Crystal, Symmetry, Method, Result
Bi2Au4O5, Pnna, HSE06, computed least direct gap 2.00 eV
La₁₂Co₆Pb, "Im-3, no. 204", r2SCAN, net magnetic moment 0.0 μB per atom